Calculated properties

Within B2GP-PLYP-D3(BJ)//ωB97X-D3(BJ), Cl atom loss from gaseous C2H5Cl to form C2H5 (parent molecule: chloroethane) (remark: not checked against measurements) is found to have an energy required to break the bond at T = 0 K of 3.48 eV.
Within PBE0-D3(BJ)/SMD//B3LYP-D4, the silicon nitride wet-etch step in which H2O cleaves the Si-N bond of the model cluster SiF3-N(SiH3)2 in aqueous solution (alternative associative route rather than the lowest found, in neat water with 3 additional explicit waters) (remark: this method missed its lab check; ωB97M-V's Si-N barriers are far below those from measured etch rates) is found to have an overall free-energy barrier ΔG‡ (25 °C, largest climb from the reactants or any earlier minimum) of 36.4 kJ mol⁻¹.
Within r²SCAN-D4//ωB97X-D3(BJ), gaseous ZrCp2 (name: bis(cyclopentadienyl)zirconium) (remark: not checked against measurements) is found to have an IE_v of 5.42 eV, an adiabatic ionization potential of 5.32 eV, an electron affinity at the fixed neutral geometry of 0.43 eV, an adiabatic electron affinity (EA_a) of 0.52 eV and a vertical detachment energy (VDE) of the anion of 0.46 eV.
the reaction CHNH* → CNH* + H* on Al/Ni-terminated NiAl(110) was studied in harmonic transition-state theory on optB88-vdW//rev-vdW-DF2 (remark: the same calculation in rev-vdW-DF2 missed its lab check on barriers), where its log10(k_f/s⁻¹) at 200 °C equals 3.5, its log10(k_f/s⁻¹) at 300 °C equals 5.2, its log10(k_f/s⁻¹) at 400 °C equals 6.4 and its log₁₀(k_−1/s⁻¹), reverse step, per site with θ = 1 for each reacting adsorbate, T = 300 °C equals 6.4.
A substitutional Zn impurity in diamond cubic elemental silicon (charge 0, spin 1, about C3v symmetry, nucleus: Si with 4 Si at 2.34 to 2.36 Å, 3.81 Å from the atom with the most spin, mean of 3 alike) was studied in DFT-HSE06 (remark: the ground state is unsure; sensitive to the k-mesh; the isotropic part lacks core polarization), where its Si-29 contact hyperfine constant equals -2.03 MHz and its silicon-29 dipolar hyperfine coupling constant (A∥ − A_iso)/2 equals -1.24 MHz.
the gas-phase dissociative ionization e⁻ + SbMe2(NHMe) → SbMe2 + NHMe⁺ (rearranged) + 2 e⁻ was studied in r²SCAN-D4//ωB97X-D3(BJ) (remark: not checked against measurements), where its reaction threshold energy from thermochemistry at 0 K equals 8.45 eV.
the Na–Sr pair (neutral atoms, isolated) (lowest state found, E_int/V_nn, with V_nn the nuclear repulsion energy) was studied in scalar-relativistic r²SCAN (remark: not checked against measurements), where its screening function φ(1.8 Å) equals 0.00184, its screening function φ(2 Å) equals 0.00122, its screening function φ(2.2 Å) equals 0.000857, its screening function φ(2.4 Å) equals 0.000620, its screening function φ(2.6 Å) equals 0.000426 and its screening function φ(2.8 Å) equals 0.000225.
gaseous InF2Cl (name: chlorodifluoroindium) was studied in ωB97M-V without VV10//ωB97X-D3(BJ) (remark: not checked against measurements), where its orientationally averaged static electronic polarizability equals 6.71 Å³.
Within DFT-r2SCAN, an O atom (bonded to 1 In and 3 Zn; 3.94 Å from the defect) at an O vacancy (charge +2; the missing O was bonded to 1 In, 1 Ga and 2 Zn; nearest metals Zn at 2.3 Å, In at 2.7 Å, Zn at 2.7 Å, Ga at 2.9 Å and Ga at 3.3 Å) in amorphous In-Ga-Zn-O (In:Ga:Zn = 3:1:2) (remark: such values missed their lab check; a learned potential made the glass) is found to have a nuclear quadrupole coupling constant C_Q of ¹⁷O of 2.08 MHz and an asymmetry η_Q of the quadrupole coupling tensor of 0.38.
Within harmonic transition-state theory on rev-vdW-DF2, surface decomposition of WOI* to WI* + O* on the Si termination of tetragonal-phase WSi2(112) (remark: this method missed its lab check on barriers; the saddle has no imaginary mode on a rigid slab; the barrier may be too low, as DFT didn't follow the whole path) is found to have a log10(k_f/s⁻¹) at 200 °C of 0.4, a log10(k_f/s⁻¹) at 300 °C of 2.5 and a log10(k_f/s⁻¹) at 400 °C of 4.0.
Within rev-vdW-DF2//r²SCAN+rVV10, TiCl4 adsorbed on AlN(10-10), with one F on each top Al and one H on each top N (coverage 1.08 per nm², intact) (remark: not checked against measurements) is found to have an E_slab+ads − E_slab − E_ads,free of -0.61 eV.
Within r²SCAN+rVV10, ZnMe2 adsorbed on Ru(0001), with a quarter layer of O in hcp hollows (2×2) (undissociated, 0.99 molecules/nm²) (remark: at best metastable, as a reacted form is lower in r2SCAN+rVV10) is found to have a deformation energy of the substrate of 0.05 eV, an E(adsorbate in adsorbed geometry) − E(relaxed free adsorbate) of 0.10 eV, an interaction energy of the deformed adsorbate and surface of -1.15 eV and a non-local van der Waals contribution to the adsorption energy of -0.47 eV.
Within harmonic transition-state theory on r²SCAN+rVV10//rev-vdW-DF2, CH3C(CH3)O* → CH3CCH3* + O* on the Si-terminated C54-TiSi2(111) surface (remark: the same calculation in rev-vdW-DF2 missed its lab check on barriers) is found to have a log10(k_f/s⁻¹) at 200 °C of 8.2, a log10(k_f/s⁻¹) at 300 °C of 9.1, a log10(k_f/s⁻¹) at 400 °C of 9.7, a log₁₀(k_−1/s⁻¹), reverse step, per site with θ = 1 for each reacting adsorbate, T = 300 °C of 3.3 and a log10 of the reaction probability per incident gas molecule at 300 °C of -0.1.
Within harmonic transition-state theory on optB88-vdW//rev-vdW-DF2, the dissociation step *B2 → 2 *B on the (110) facet of CoAl terminated by both Al and Co (remark: the same calculation in rev-vdW-DF2 missed its lab check on barriers; the saddle has no imaginary mode on a rigid slab) is found to have a log₁₀(k_−1/s⁻¹), reverse step, per site with θ = 1 for each reacting adsorbate, T = 300 °C of 3.5.
Within PBEsol with a finer k-mesh on r²SCAN+rVV10 geometries, a ferroelectric o-phase (Pca21) Hf0.5Zr0.5O2 (001) layer between two grounded Ir (110) contacts (8 cation planes thick, ordered alloy, fcc Ir strained to fit the film, abrupt single-domain model, polarization counted from cubic fluorite, polarized from bottom to top, with one O vacancy in the outermost layer at the bottom interface, one per 79 Å², neutral cell) (remark: not checked against measurements) is found to have an energy of vacancy formation (uncorrected, O2 reservoir at 0 K) of 3.16 eV.
Within ωB97X-D3(BJ), gaseous PbH2⁻ (doublet, anion of: lead dihydride) is found to have an energy of zero-point vibrations of 0.225 eV.
A free-standing 0.8 nm diameter [010] nanowire of NiSi (Pnma) (14 atoms per repeat, as Ni7Si7) was studied in RPBE on rescaled r²SCAN geometries (remark: not checked against measurements; partly reconstructed from the ideal cut), where its excess energy with respect to bulk at 0 K equals 0.635 eV atom⁻¹ and its surface excess energy based on nominal area at 0 K equals 1.65 J m⁻².
Within B3LYP-D4/C-PCM with no outer waters, [Cu(HO2)2(H2O)3](aq) (square pyramidal, doublet, ligand bound by 2 O, protonated at O ×2; ligand, in any protonation state: peroxide) is found to have a bond length r(O-H) at the H bearing the most positive charge of 0.971 Å, a vibrational ZPE of 280.5 kJ mol⁻¹ and a coordination number of Cu of 5.
Within r²SCAN-D4//ωB97X-D3(BJ), gaseous RuCl3(OH)⁻ (quartet, anion of: trichloro(hydroxo)ruthenium) is found to have an electronic energy difference E(doublet) − E(quartet) of 0.62 eV.
Within DFT-PBEsol, lutetium-doped wurtzite AlN (33.3% of cation sites) ((0001) layer biaxially strained by +2%, one Al32Lu16N48 quasirandom cell, no configurational averaging) (remark: the same calculation in r2SCAN+rVV10 missed its lab check) is found to have an ε_xx^∞ (x ⊥ c) of 5.50 and a high-frequency dielectric constant parallel to the c axis of 5.78.
Within DFT-r2SCAN, an O atom (bonded to 2 Ga and 1 Zn at 1.82 to 1.96 Å) in amorphous In-Ga-Zn-O (In:Ga:Zn = 4:2:3) (quenched sample no. 4, free of defects) (remark: such values missed their lab check; a learned potential made the glass) is found to have a nuclear quadrupole coupling constant C_Q of ¹⁷O of 4.85 MHz and an asymmetry η_Q of the quadrupole coupling tensor of 0.48.
The reaction MoCl5 → MoCl4* + Cl* (with one of the surface's O pulled off it and onto the Mo) on OH-terminated amorphous TiO2 (4.1 OH nm⁻²) (surface cell area 1.46 nm², p = 10 Pa) was studied in transition-state theory on optB88-vdW//r²SCAN+rVV10 (remark: r2SCAN+rVV10 missed its lab check on sticking probabilities; a higher saddle may lie on the way; includes a surface proton's move; one patch of a glass that a learned potential made; other bonds change too; the product can fall back, so it assumes a further step that takes 1 s), where its log10 of the site-normalised net rate (s⁻¹) at 150 °C, parallel reactions not considered equals 4.2, its log10 of the site-normalised net rate (s⁻¹) at 250 °C, parallel reactions not considered equals 3.8, its log10 of the site-normalised net rate (s⁻¹) at 350 °C, parallel reactions not considered equals 1.1 and its log10 of the site-normalised net rate (s⁻¹) at 450 °C, parallel reactions not considered equals -1.0.
Within DFT-HSE06, an oxygen divacancy in bixbyite diindium trioxide (Ia-3) (net magnetization 1 μB (q = +3), 0 μB (q = +2), metastable geometry for q = +3) (remark: one charge is never the lowest (negative U); the pair isn't bound at some charges; such values missed their lab check) is found to have a reorganisation energy λ for q = +3, starting at the q = +2 equilibrium geometry of 0.71 eV, a Huang–Rhys factor in charge state +3, starting from the geometry of charge state +2 of 27, an effective phonon frequency ħΩ for charge state +3 in the +3/+2 configuration coordinate diagram of 21 meV, a reorganisation energy λ for q = +2, starting at the q = +3 equilibrium geometry of 0.62 eV, a Huang–Rhys factor in charge state +2, starting from the geometry of charge state +3 of 23 and an effective phonon frequency ħΩ for charge state +2 in the +3/+2 configuration coordinate diagram of 20 meV.
Within HSE06-D3(BJ)//r²SCAN+rVV10, the etch reaction MgCl2(s) + Hacnac(g) → MgCl(acnac)(g) + HCl(g) (acnac = 4-iminopent-2-en-2-olate) of MgCl2(s) (R-3m) (remark: only r2SCAN+rVV10 has a lab check's verdict) is found to have a total reaction energy per atom removed of 2.34 eV.